1. Rh2MoW (Pmm2, no. 25): MACE-MPA-0 (machine-learned potential) polycrystalline shear modulus in the Voigt-Reuss-Hill approximation 134.5 GPa, VRH Young's modulus 351.4 GPa, Hill-averaged Poisson ratio 0.306, polycrystalline P-wave velocity 5.955 km/s, speed of sound (shear waves, polycrystal) 3.146 km/s, Θ_D (elastic) 426.1 K
2. NbLiNa2S4 (P-42m, no. 111): PET-OMat-S (machine-learned potential) polycrystalline shear modulus in the Voigt-Reuss-Hill approximation 4.32 GPa, VRH Young's modulus 11.29 GPa, elastic stiffness c11 25.59 GPa, elastic stiffness c12 2.24 GPa, elastic stiffness c13 1.99 GPa, elastic stiffness c33 24.77 GPa
3. Hf3N (R-3c, no. 167): PET-MAD-S 1.6 (machine-learned potential) polycrystalline shear modulus in the Voigt-Reuss-Hill approximation 94.84 GPa, VRH Young's modulus 233.0 GPa, elastic stiffness c11 256.1 GPa, elastic stiffness c12 87.44 GPa, elastic stiffness c13 75.17 GPa, elastic stiffness c33 299.9 GPa
4. SnBeSb2 (I-42d, no. 122): r²SCAN polycrystalline shear modulus in the Voigt-Reuss-Hill approximation 34.43 GPa, VRH Young's modulus 84.59 GPa, elastic stiffness c11 85.63 GPa, elastic stiffness c12 37.18 GPa, elastic stiffness c13 34.20 GPa
5. Al2CO (P-4m2, no. 115): PET-OMAD-S (machine-learned potential) polycrystalline shear modulus in the Voigt-Reuss-Hill approximation 64.32 GPa, VRH Young's modulus 167.1 GPa, elastic stiffness c11 295.6 GPa, elastic stiffness c12 111.4 GPa, elastic stiffness c13 134.1 GPa, elastic stiffness c33 118.6 GPa
6. MgLaAgAu (R3m): PET-MAD-S 1.6 (machine-learned potential) polycrystalline shear modulus in the Voigt-Reuss-Hill approximation 23.17 GPa, VRH Young's modulus 62.40 GPa, elastic stiffness c11 103.2 GPa, elastic stiffness c12 54.05 GPa, elastic stiffness c13 51.34 GPa, elastic stiffness c33 91.69 GPa
7. AlGa2P2Sb (I-4m2, no. 119): PET-OMAD-S (machine-learned potential) polycrystalline shear modulus in the Voigt-Reuss-Hill approximation 35.64 GPa, VRH Young's modulus 90.95 GPa, elastic stiffness c11 121.3 GPa, elastic stiffness c12 30.91 GPa, elastic stiffness c13 51.38 GPa, elastic stiffness c33 99.30 GPa
8. Lu2GeMoO8 (I-4): PBEsol polycrystalline shear modulus in the Voigt-Reuss-Hill approximation 29.35 GPa, VRH Young's modulus 83.03 GPa, elastic stiffness c11 282.6 GPa, elastic stiffness c12 140.6 GPa, elastic stiffness c13 95.25 GPa
9. TaGaBa2O6 (Fm-3m, no. 225): r²SCAN polycrystalline shear modulus in the Voigt-Reuss-Hill approximation 94.06 GPa, VRH Young's modulus 238.9 GPa, elastic stiffness c11 259.9 GPa, elastic stiffness c12 129.6 GPa, elastic stiffness c44 120.3 GPa
10. LaRa2SbO6 (R-3, no. 148): PET-MAD-S 1.6 (machine-learned potential) polycrystalline shear modulus in the Voigt-Reuss-Hill approximation 51.32 GPa, VRH Young's modulus 134.8 GPa, elastic stiffness c11 182.4 GPa, elastic stiffness c12 87.94 GPa, elastic stiffness c13 92.91 GPa, elastic stiffness c33 170.2 GPa
11. VZrC2 (P6_3/mmc, no. 194): MACE-MPA-0 (machine-learned potential) (remark: doubtful: it relaxed to a cell whose proportions differ from the given one's by over 8%) polycrystalline shear modulus in the Voigt-Reuss-Hill approximation 151.8 GPa, VRH Young's modulus 386.3 GPa, elastic stiffness c11 485.3 GPa, elastic stiffness c12 185.2 GPa, elastic stiffness c13 198.2 GPa, elastic stiffness c33 414.1 GPa
12. ZnNb6Ta (Pm-3, no. 200): MACE-MPA-0 (machine-learned potential) polycrystalline shear modulus in the Voigt-Reuss-Hill approximation 57.55 GPa, VRH Young's modulus 153.0 GPa, elastic stiffness c11 248.2 GPa, elastic stiffness c12 100.2 GPa, elastic stiffness c44 48.61 GPa, Hill-averaged Poisson ratio 0.330